First-principles data

monoclinic HfO2 with a fluorinated (001) face carrying bridging fluorine at an areal density of 7.6 nm⁻², C atom (bonded to 3 H and C) of intact adsorbed acetic acid, surface coverage 0.95 nm⁻² | HSE06 ΔSCF on r²SCAN+rVV10 geometries (remark: not checked against measurements; one of several forms of this termination; the surface is metastable, as it has a lower form) | core-level C 1s binding-energy shift (relative to C bonded to 3 H and C in gaseous AcOH) 0.01 eV
bare tetragonal SrTiO3(001), SrO-ended, ordered monolayer of the phosphonic acid C18H39O3P (R-PO(OH)2 → RPO3H* + H*, R = octadecyl, H* on a surface anion), 3.3 molecules per nm², 1 per cell | r²SCAN+rVV10 on rev-vdW-DF2 geometries (remark: this kind of calculation missed its lab check; such changes were mostly too negative; protons moved, so the layer isn't quite the equation's product; includes a rearrangement of the surface) | change in work function on coating (the step in the vacuum level, with no band bending) 1.70 eV
ZnO, layered hexagonal, buckling suppressed by constraint, Ge dopant on 2.08% and compensating V_cation on 2.08% of cation sites, stress-free, Zn46GeO48 SQS supercell, one configuration | r²SCAN+rVV10 (remark: not checked against measurements) | energy relative to the wurtzite phase 92.2 meV per formula unit
gas-phase protolysis Ru(CH3)Cp(CO)2 + HCOOH → Ru(HCOO)(CH3)(CO)2 + CpH | ωB97X-D3(BJ) (ωB97X-V for some structures) | activation entropy at 298 K and 1 bar (from separated reactants, singlet path) -177.2 J/(mol K) | zero-point contribution to the activation enthalpy (from separated reactants, singlet path) -11.8 kJ/mol